Computed values

Within DFT-r2SCAN, orthorhombic Na5CmO4 (Immm) is found to have an electron DOS effective mass of 0.38 m_e, a conduction-band effective DOS at 300 K of 5.9e+18 per cm³, an energy offset of the next same-spin conduction band of 1.90 eV, an effective mass of holes of 5.7 m_e, a hole density-of-states effective mass of 12 m_e and a Nv at 300 K of 1.1e+21 per cm³.
Within DFT-r2SCAN, tetragonal Rh-Pt-Ga compound Rh5PtGa4 (P4/mmm) is found to have a number of electrons in occupied 4p states per Ga atom of 2.0 and a Ga 4p-band center vs. EF (occupied states) of -4.72 eV.
Within r²SCAN+rVV10, K3As (P63/mmc) is found to have a G-modulus of 8.0 GPa, a Young's modulus (Y) of 20.4 GPa, a Poisson's ratio of 0.28, a crystallographic density Dx of 2.19 g/cc, an inverse volume compressibility of 15.5 GPa and a universal anisotropy index (5G_V/GR + KV/KR − 6) of 0.74. When it is measured, the density is 2.14 g/cm³ (hexagonal, calculated from crystal structure).
Within DFT-r2SCAN, CaYGa3 (Cmcm) is found to have a bulk elastic modulus of 59 GPa.
Within DFT-r2SCAN, orthorhombic Ti-Fe-Ni compound Ti3FeNi2 (Cmmm) is found to have a mean sphere-integrated spin moment per Fe atom of 1.71 Bohr magnetons.
Within DFT-r2SCAN, tetragonal CaIrZnSi2 (calcium iridium zinc silicide) (I-4m2) is found to have an enthalpy of formation of -0.60 eV/atom.
monoclinic Cs3SmTb2Te6 (cesium samarium terbium telluride) (C2/m) was studied in r²SCAN+rVV10, where its electron effective mass me* along the b direction equals 0.40 m_e, its electron effective mass along a equals 0.41 m_e and its electron effective mass perpendicular to the ab plane equals 0.61 m_e.
triclinic MgGa2VO6 (magnesium gallium vanadium oxide) (P1) was studied in r²SCAN+U, where its magnetic moment equals 0.10 Bohr magnetons per atom.
Within DFT-HSE06, hexagonal Ti3Fe3Ge2Si (P-62m) is found to have a calculated VBM–CBM gap of 0.00 eV.
Within r²SCAN+rVV10, monoclinic La4GaAsSe2 (P2/m) is found to have a product of resistivity and electron mean free path along the least favourable axis of 61.0 ×10⁻¹⁶ Ω m².
Within DFT-r2SCAN, hexagonal Zr-Pd-Pt-Al compound Zr3Pd2PtAl3 (P-62m) is found to have a Zr 4d PDOS at EF (states/eV/Zr atom) of 0.49, a Pd 4d PDOS at EF (states/eV/Pd atom) of 0.13, a Pt 5d PDOS at EF (states/eV/Pt atom) of 0.088 and an Al 3p PDOS at EF (states/eV/Al atom) of 0.16.
Within r²SCAN+rVV10, monoclinic InIBr (C2) is found to have a calculated direct gap Eg^dir of 2.69 eV and a calculated band gap including spin-orbit coupling of 2.28 eV.
Na3PtF7 (Cm) was studied in r²SCAN shifted to the HSE06 gap, where its RI (589 nm, ⊥ bc plane) equals 1.49, its refractive index n in the crystallographic c direction at λ = 589 nm equals 1.54 and its b-axis refractive index at 589 nm equals 1.56.
Within DFT-r2SCAN, tetragonal Ni5SnSb (nickel tin antimonide) (P4/mmm) is found to have a number of electrons in occupied 5s states per Sb atom of 1.6, a Sb 5s-band center vs. EF (occupied states) of -10.67 eV, a number of electrons in occupied 5p states per Sb atom of 3.7 and a Sb 5p-band center vs. EF (occupied states) of -4.43 eV.
tetragonal Y-Rh-Zn compound Y4RhZn3 (P4/mmm) was studied in DFT-r2SCAN, where its real part of the dielectric function at 633 nm equals -3.0 and its imaginary part of the dielectric constant at a wavelength of 633 nm equals 14.
Within DFT-r2SCAN, monoclinic Ba3Ti4Ta4O21 (barium titanium tantalum oxide) (C2/c) is found to have an energy above the convex hull of 0.0 meV/atom, a cohesion energy of 6.97 eV/atom, a crystallographic density Dx of 6.60 g/cc and a formation energy E_f calculated with spin–orbit coupling (SOC) of -3.330 eV/atom.